Simulation summary

Crystal; System; Method; Remark; Result
5-layer stack of WSe2 in AbA CaC AbA BaB AcA stacking; stacking listed bottom to top, anions in uppercase; r²SCAN+rVV10; not checked against measurements; "binding energy per pair of adjacent layers 22.04 meV/Å²; ΔV (top vacuum − bottom vacuum) -48.6 mV; out-of-plane polarization P_2D (positive upward) -0.430 pC/m"
antiparallel bilayer of WS2 sliding from AbA BaB to AbA CbC stacking; stacking listed bottom to top, anions in uppercase; r²SCAN+rVV10; not checked against measurements; "Eb per unit area between layers stacked AbA BaB 21.96 meV/Å²; sliding barrier Eb from the AbA BaB state 21.95 meV per unit cell; interlayer sliding barrier per unit area starting from the AbA BaB configuration 2.517 meV/Å²; activation energy for interlayer sliding from AbA CbC stacking 4.58 meV per unit cell; ideal interlayer shear strength for sliding from AbA BaB stacking 561 MPa"